{"formula": "Si", "sg": "Fd-3m", "case": "Si recoil, struck atom bonded to 4 Si, 14.3 eV transferred, single event, 144 atoms per cell, 0 K, initial momentum along [0.83 -0.98 -1], 5° off the direction to a bonded atom, Si lying 2.4 Å downrange at a lateral offset of 0.2 Å", "xc": "r²SCAN molecular dynamics", "distance of the struck atom from its site (at 3.43 fs) [Å]": 0.34, "distance of the struck atom from its site (at 5.84 fs) [Å]": 0.56, "distance of the struck atom from its site (at 8.62 fs) [Å]": 0.77, "distance of the struck atom from its site (at 12.44 fs) [Å]": 0.93, "distance of the struck atom from its site (at 17.21 fs) [Å]": 0.96, "distance of the struck atom from its site (at 25.48 fs) [Å]": 0.85}
{"formula": "AlN", "sg": "P63mc", "case": "recoiling N atom, wurtzite structure, bonded to 4 Al, 192-atom cell at 0 K, kicked about 3° off [0001], 69° from pointing at a bonded neighbour, on a line that passes 0.2 Å from the Al atom 3.1 Å ahead, one trajectory after a recoil of 74 eV", "xc": "r²SCAN molecular dynamics", "distance of the struck atom from its site (at 292.02 fs) [Å]": 3.70, "distance of the struck atom from its site (at 438.84 fs) [Å]": 3.65, "distance of the struck atom from its site (at 657.18 fs) [Å]": 3.54}
{"formula": "SiC", "sg": "P6_3mc", "case": "C recoil, 4H polytype, PKA on one of the inequivalent sites with 4 Si nearest neighbors, 192-atom supercell at 0 K, recoil along [-0.03 -0.97 1 0.8], 57° from the direction to a bonded neighbor, impact parameter 1.6 Å with the Si atom 4.1 Å ahead, single trajectory at a PKA energy of 22.6 eV", "xc": "r²SCAN molecular dynamics", "distance of the struck atom from its site (at 24.24 fs) [Å]": 3.04, "distance of the struck atom from its site (at 37.08 fs) [Å]": 3.74, "distance of the struck atom from its site (at 54.68 fs) [Å]": 4.28, "distance of the struck atom from its site (at 82.63 fs) [Å]": 4.10, "distance of the struck atom from its site (at 121.73 fs) [Å]": 4.11, "distance of the struck atom from its site (at 182.28 fs) [Å]": 4.15}